Calculated properties

| compound | symmetry | case | method | remark | result |
|---|---|---|---|---|---|
| TlScLi2S2Se2 | P1 | - | DFT-PBEsol | - | mean atomic volume 24.4 A^3/atom |
| Ga2B2N2SbAs | Cm | - | DFT-r2SCAN | - | E_form -0.11 eV atom⁻¹ |
| Sn3SiCGe3 | Amm2 | - | mBEEF | doubtful: it includes the strain energy of another functional's geometry | E_form 0.51 eV atom⁻¹ |
| Sb2O2S | P2_1/m | - | rVV10 | - | mean atomic volume 21.2 A^3/atom |
| ordered MoS0.75Se0.25Te | P3m1 | - | r2SCAN+rVV10 | - | mean atomic volume 21.9 A^3/atom |
| MoPt2-type VPt2 | Immm | - | DFT-r2SCAN | - | lowest zone-centre optic mode frequency (negative when imaginary) 107.3 1/cm |
| Cd2OS | P3m1 | 1.5 GPa | DFT-r2SCAN | - | lattice parameter a 3.831 Å; lattice parameter c 6.325 Å; density ρ 5.637 g/cm^3; average distance from each atom to its closest neighbor 2.272 Å; shortest bond length from O to its first coordination sphere 2.173 Å; d_max from O to its first coordination shell 2.278 Å |
| PdTa5 | P4/mmm | - | DFT-PBEsol | - | elastic tensor component C33 279.2 GPa; elastic tensor component C44 72.64 GPa; free-carrier plasma energy averaged over all directions 5.466 eV; intraband plasma frequency ωp (E ∥ ab) 5.997 eV; c-axis Drude plasma frequency 4.211 eV; ρ0λ averaged over transport directions 8.483 10⁻¹⁶ Ω m² |
| MnTi2B6 | R-3m | - | SCAN | doubtful: it includes the strain energy of another functional's geometry | E_form -0.75 eV atom⁻¹ |
| Pt2Mo-type MoNi2 | Immm | - | WC | - | theoretical band gap Eg 0.00 eV |
| NbTiHfN3 | I4mm | 4.5 GPa | DFT-r2SCAN | - | lattice parameter a 3.094 Å; lattice parameter c 13.28 Å; density ρ 9.434 g/cm^3; average distance from each atom to its closest neighbor 2.131 Å; shortest bond length from Ti to its first coordination sphere 2.118 Å; d_max from Ti to its first coordination shell 2.329 Å |
| Pb3CrSeTe3 | R3m | - | DFT-PBEsol | - | density of states N(E) averaged over approximately EF ± 0.2 eV 0.382 states/eV per atom; spin polarization P close to the Fermi level 84.30 %; maximum spin magnetic moment on a single atom 3.689 μB |
| PdRuLa2 | Amm2 | - | DFT-r2SCAN | - | density of states N(E) averaged over approximately EF ± 0.2 eV 0.448 states/eV per atom; mean magnitude of the group velocity on the Fermi surface 4.048 10⁵ m/s; free-carrier plasma energy averaged over all directions 2.940 eV; ρ0λ averaged over transport directions 25.69 10⁻¹⁶ Ω m² |
| BaMgSiSn2 | I-4m2 | cell parameters taken from BaMgGaSn2 | DFT-HSE06 | - | lowest zone-centre optic mode frequency (negative when imaginary) 48.49 1/cm |
| Al3CuRu2 | Amm2 | - | PET-OMat-S (machine-learned potential) | doubtful: it relaxed to a cell whose proportions differ from the given one's by over 8%; without LO-TO splitting | maximum zone-center phonon frequency (no LO-TO splitting) 432 1/cm |
| Al3NiAu2Ti2Hf | Amm2 | - | DFT-r2SCAN | - | density of states N(E) averaged over approximately EF ± 0.2 eV 0.444 states/eV per atom |